DFT results

crystal & space group & case & theory & result \\
\hline
BAlN2 & P3m1 & - & GGA-PBEsol & hole mass (harmonic mean over directions) 0.913 m_e \\
SeSn & - & isolated sheet, +1.5% in-plane biaxial strain & HSEsol & calculated smallest direct gap 1.462 eV \\